transition-state theory on rev-vdW-DF2//r²SCAN+rVV10 (no better than guessing on published processes) predicts that the initial uptake of MoCl5 after the inhibitor C6H6 (100 Pa; a full layer wherever it stays) on bare Mo(110) vs. amorphous Si3N4, NH2 and NH densities 4.3 and 4.3 nm⁻² (precursor partial pressure 10 Pa) (remark: this method missed its lab check on sticking probabilities; first steps on ideal surfaces, not a film's selectivity; one patch of a glass that a learned potential made; the limits are for a further step that takes 1 s or no time; the slab has a lower form; this approach missed its lab check on selectivity; uptake on Mo(110) may be too high; uptake on Si3N4 may be too high) has a lower limit of log10 of the uptake-rate ratio Mo(110)/Si3N4 at 550 °C of 0.2 and an upper limit of the common logarithm of the uptake rate on Mo(110) divided by that on Si3N4, 550 °C of 1.2.